formula & space group & functional & Eg (r2SCAN, no SOC) [eV] \\
\hline
KTaSi3O9 & P-6c2 & DFT (r2SCAN) & 4.88 \\